formula & symmetry & case & theory & work function [eV] \\
\hline
Y$_2$ZrP$_3$(100) surface & #139 & thickness t = 3.9 Å & r²SCAN+SOC & 3.2 \\
TaV$_5$C$_6$(010) surface & #12 & thickness t = 8.9 Å & PBEsol & 4.5 \\
dicopper tin trisulfide & - & slab cut parallel to the (010) plane, about 11 Å thick, orientation given in the ordered crystal's axes, with tellurium in place of the outermost sulfur & r²SCAN & 4.1 \\
MnP-type tungsten phosphide(010) surface & #62 & thickness t = 4.8 Å & PBEsol & 4.7 \\